DFT results

crystal	space group	functional	volume per atom [Å³ per atom]
cubic Bi1 Co1 Zr1	F4̄3m	DFT-LDA	19